First-principles data

SevenNet-l3i5 (machine-learned potential) gives Sc6O4N [C2] a formation energy of -2.5 eV/atom.
PBEsol gives Ag4CoIr3Te8 [R-3m, no. 166] a formation energy of 0.0 eV/atom.
r2SCAN predicts that a slab model of the (100) surface of Sr4Sb2N (thickness: approx. 10 Å, indexing: ordered cell, substitution: Bi for outermost Sb) has a work function of 3.7 eV.
vdW-DF2 predicts that the neutral Se self-interstitial (Se(i)) in Rb2SeF4Br2 [I4/mmm, no. 139] (36-atom simulation cell, with respect to the elemental phases) (remark: doubtful: it includes the strain energy of another functional's geometry) has a formation energy of 1.3 eV.
r²SCAN+SOC predicts that V8Ru(101) surface [I4/mmm, no. 139] (slab thickness = 11.2 Å) has a density of states within about 0.2 eV of the Fermi level of 1.183 states/eV per atom.
r²SCANh gives Ga-site Zn (Zn(Ga)) (site 2 of 3) in InGaN2 [Pm, no. 6] (1 of 6 replaced) a calculated gap between filled and empty levels of 0.000 eV.
HSE06 predicts that the (11-20) surface of KMg2Cd2As3 [R-3m] (6.6 Å film) has a calculated smallest direct gap of 1.304 eV.
LDA predicts that a neutral vacant Sr site (Va(Sr)) in Sr4YSe5 [I4/m, no. 87] (calculated in a cell of 30 atoms) has a density of states within about 0.4 eV of the Fermi level of 0.181 states/eV per atom.
OFR2 predicts that TiCo2Si [Fm-3m, no. 225] has a net magnetic moment of 0.5 μB/atom. Experiment gives it a saturation moment per atom of 0.49 μB (L2_1).
HSE12s predicts that the (100) surface of Ge2Si [P2/m] (10.3 Å film, hydrogen-capped) has an ionization energy of 5.0 eV.
rev-vdW-DF2 gives Au-site Ga (Ga(Au)) (6-fold site) in Au7InSn2Sb2 [Fmmm, no. 69] (1 of 14 replaced) (remark: doubtful: it includes the strain energy of another functional's geometry) a substitution energy of 0.1 eV.
LDA gives BaH2O7Br2 [C2/c, no. 15] (remark: doubtful: it includes the strain energy of another functional's geometry) a formation energy of -1.1 eV/atom. Experimentally, it has a formation enthalpy of -252.1 kcal/mol, or -0.911 eV/atom (298 K).
PBEsol predicts that the (100) surface of PrTeCl [P4/nmm] (6.6 Å film) has a mean distance to the nearest neighbour of 2.915 Å, a distance between the film's outermost nuclei of 7.032 Å and a shortest distance between two atoms of 2.740 Å.
PBEsol predicts that Rb4CdP2 [R-3m] has a calculated band gap of 0.7 eV.
PBEsol predicts that the (100) surface of YPt5Al2 [I4/mmm] (6.1 Å film) has a work function of 4.5 eV.
r2SCAN gives BaPt2InSn [P-1] a density of states within about 0.4 eV of the Fermi level of 0.522 states/eV per atom.
HSE06 gives a sheet of In2ZrI6 [R-3] (3 layers) a calculated band gap of 2.0 eV.
BLYP gives a sheet of WMoS3Se a calculated band gap of 1.6 eV.
SG4 predicts that Ti2CoCuAl4 [R-3m, no. 166] has a density of states within about 0.4 eV of the Fermi level of 0.834 states/eV per atom.
r2SCAN predicts that P-site C (C(P)) in BaGaP2O8 [P-3, no. 147] (1 of 6 replaced) has a density of states within about 0.4 eV of the Fermi level of 0.650 states/eV per atom.
PET-OMat-S (machine-learned potential) gives Hf-site Mg (Mg(Hf)) in cotunnite HfO2 (1 of 8 replaced) a substitution energy of 7.0 eV.
HISS predicts that Ru3Ir [P63/mmc, no. 194] has a density of states within about 0.4 eV of the Fermi level of 0.610 states/eV per atom.
PBEsol gives Rb2NiBr4Cl2(101) surface [I4/mmm, no. 139] (slab thickness = 17.3 Å) a density of states within about 0.2 eV of the Fermi level of 0.201 states/eV per atom.
PBEsol+DMFT predicts that Ir-site Ni (Ni(Ir)) in Ti6IrBi [Pm-3, no. 200] (1 of 4 replaced) has a largest lasting moment of a d shell in the paramagnet of 0.187 μB and a largest instantaneous moment of a d shell of 1.670 μB.